crystal  space group  method  remark  electron effective mass [electron masses]
K2InF5  P4/mmm, #123  GGA-PBEsol  -  0.65
Ag3H2F  I4/mmm, #139  HSE  -  0.32
NaTlCdTe2  C2/m, #12  GGA-PBEsol  -  0.26
Ag3NbSe4  P-43m, #215  AM05  -  1.20
ZrTiSe3S3  Pm  optB88-vdW  -  0.50
Na2HgSiS2Se2  Fmm2, #42  mTASK  -  0.29
ordered AuBS0.5TeSe0.5  C2, #5  GGA-PBEsol  -  0.21
Ag3VS3Se  R3m, #160  HSE  doubtful  4.11
Zn2SnS4  I-4  WC  -  0.19
ordered In0.8Al0.2Sb  I-4, #82  r²SCAN  -  0.03
LiGeP  R3m, #160  OFR2  -  0.31
Sc2SnSi3O11  P1  MS1  -  0.82